Computed values

Calculations on tetragonal GaNi2Mn (P4/mmm, #123) with DFT-PBEsol (remark: not the ground state) yield a mass per unit volume of 8.582 g/cc, a mean nearest-neighbor separation of 2.523 angstrom, a lattice constant a of 3.688 angstrom, a unit cell dimension c of 3.443 angstrom and a mean distance d_avg of the 12 nearest atoms from the Ni site of 2.551 angstrom. When GaNi2Mn (L21, Fm-3m) is measured, the density is 8.09 g/cm³ (powder, X-ray density from cell 5.835 A, X-ray diffraction).

With DFT-r2SCAN, we obtain for monoclinic InAuCoSb (P2/m, #10) (Pm site ordering, fraction of unlike pairs = 67%) a mass per unit volume of 10.36 g/cc and a mean nearest-neighbor separation of 2.638 angstrom.

With DFT-r2SCAN, we obtain for tetragonal Cu3Pt5 (P4/mmm, #123) a mass per unit volume of 17.38 g/cc, a mean nearest-neighbor separation of 2.641 angstrom, a lattice constant a of 2.740 angstrom, a unit cell dimension c of 14.83 angstrom and a mean distance d_avg of the 12 nearest atoms from the Pt site of 2.719 angstrom.

Calculations on Cu2CoGeTe4 (I-42m) with DFT-r2SCAN (remark: not the ground state) yield a mass per unit volume of 6.023 g/cc, a mean nearest-neighbor separation of 2.565 angstrom, a lattice constant a of 5.973 angstrom, a unit cell dimension c of 11.89 angstrom and a mean distance d_avg of the 4 nearest atoms from the Co site of 2.575 angstrom. In the lab, Cu2CoGeTe4 (orthorhombic) shows a density of 6.09 g/cm³ (X-ray density).

Calculations on trigonal Mg4Cd2S3Se3 (P3m1, #156) with DFT-PBEsol yield a mass per unit volume of 3.629 g/cc, a mean nearest-neighbor separation of 2.505 angstrom, a lattice constant a of 4.139 angstrom, a unit cell dimension c of 20.21 angstrom and a mean distance d_avg of the 4 nearest atoms from the Mg site of 2.512 angstrom.

Calculations on ZrTa6Nb2 (P-3m1) with DFT-r2SCAN yield a mass per unit volume of 13.56 g/cc, a mean nearest-neighbor separation of 2.835 angstrom, a lattice constant a of 4.705 angstrom, a unit cell dimension c of 8.701 angstrom and a mean distance d_avg of the 8 nearest atoms from the Zr site of 2.931 angstrom.

With DFT-r2SCAN, we obtain for hexagonal Hf3Ta3GeSi2 (P-62m, #189) a mass per unit volume of 12.61 g/cc, a mean nearest-neighbor separation of 2.682 angstrom, a lattice constant a of 7.126 angstrom, a unit cell dimension c of 3.616 angstrom and a mean distance d_avg of the 11 nearest atoms from the Ta site of 2.971 angstrom.

Calculations on ZrTi3N2 (Imma) with DFT-PBEsol yield a mass per unit volume of 5.607 g/cc, a mean nearest-neighbor separation of 2.092 angstrom, a lattice constant a of 6.147 angstrom, a unit-cell edge length b of 6.946 angstrom, a unit cell dimension c of 7.291 angstrom and a mean distance d_avg of the 3 nearest atoms from the Zr site of 2.188 angstrom.

Calculations on rhombohedral NaBrF6 (R-3m, #166) with DFT-PBEsol yield a mass per unit volume of 2.900 g/cc and a mean nearest-neighbor separation of 2.023 angstrom.

With DFT-PBEsol, we obtain for rhombohedral Cu4Co3 (R3m, #160) a mass per unit volume of 9.372 g/cc, a mean nearest-neighbor separation of 2.451 angstrom, a lattice constant a of 2.477 angstrom, a unit cell dimension c of 43.13 angstrom and a mean distance d_avg of the 12 nearest atoms from the Co site of 2.476 angstrom.

With DFT-r2SCAN, we obtain for rhombohedral GaZn3Y3La (R3m, #160) (R3m site ordering, fraction of unlike pairs = 25%) a mass per unit volume of 5.891 g/cc, a mean nearest-neighbor separation of 3.071 angstrom, a lattice constant a of 5.099 angstrom and a unit cell dimension c of 50.44 angstrom.

Calculations on orthorhombic Sn7Cu4Co (Cmm2, #35) with DFT-r2SCAN yield a mass per unit volume of 8.062 g/cc, a mean nearest-neighbor separation of 2.655 angstrom, a lattice constant a of 5.262 angstrom, a unit-cell edge length b of 9.585 angstrom, a unit cell dimension c of 9.344 angstrom and a Sn-site bond distance averaged over the first neighbor shell of 3.069 angstrom.

Calculations on rhombohedral MgGaAlO4 (R3m, #160) with DFT-PBEsol yield a mass per unit volume of 4.246 g/cc, a mean nearest-neighbor separation of 1.928 angstrom, a lattice constant a of 3.146 angstrom, a unit cell dimension c of 25.32 angstrom and a mean distance d_avg of the 6 nearest atoms from the Al site of 2.031 angstrom.

With DFT-PBEsol, we obtain for tetragonal CoTeO (P4/nmm, #129) a mass per unit volume of 6.535 g/cc, a mean nearest-neighbor separation of 2.062 angstrom, a lattice constant a of 3.654 angstrom, a unit cell dimension c of 7.711 angstrom and a mean distance d_avg of the 4 nearest atoms from the Co site of 1.882 angstrom.

Calculations on orthorhombic Mn2CdSSe2 (Imm2, #44) with DFT-r2SCAN (remark: not the ground state) yield a mass per unit volume of 4.461 g/cc, a mean nearest-neighbor separation of 2.490 angstrom, a lattice constant a of 4.173 angstrom, a unit-cell edge length b of 12.47 angstrom, a unit cell dimension c of 5.898 angstrom and a mean distance d_avg of the 4 nearest atoms from the Mn site of 2.523 angstrom.

Calculations on hexagonal GaSc3N4 (P-6m2, #187) with DFT-r2SCAN yield a mass per unit volume of 4.192 g/cc, a mean nearest-neighbor separation of 2.111 angstrom, a lattice constant a of 3.655 angstrom, a unit cell dimension c of 8.922 angstrom and a mean distance d_avg of the 4 nearest atoms from the Sc site of 2.134 angstrom.